DFT results

Task: estimate the DFT (r2SCAN) result for amorphous indium gallium zinc oxide (In:Ga:Zn = 3:1:1 in atomic ratio) with interstitial hydrogen (remark: a learned potential made the glass; the activation energy is too high, to judge by measurements).
Answer: standard deviation over samples of the long-range migration barrier from the deepest site, charge +1 0.13 eV

Q: What does HSE06-D3(BJ)//r2SCAN+rVV10 give for the reaction H* + H* → H2(g) (recombinative desorption) at the two atoms of one dimer (Si-H and Si-H) on Si(001)-(2×1), bare except at the reaction site (in-plane supercell area 2.36 nm²) (remark: r2SCAN+rVV10 missed its lab check on barriers)?
A: The activation energy barrier (E<sub>a</sub>) is 2.43 eV and the reverse barrier height with respect to the products in their adsorbed state is 0.49 eV.